Calculated properties

With WC, we obtain for ThGeSe in I4/mmm (-1.2% strain applied along the [100] axis) a DOS within ~0.2 eV of EF of 0.181 states/eV per atom. With revPBE, we obtain for MnPtCo2 in P4mm a DOS within ~0.2 eV of EF of 1.136 states/eV per atom, a spin polarization around the Fermi energy of -15.59 % and a highest spin magnetic moment among all atomic sites of 3.186 μB.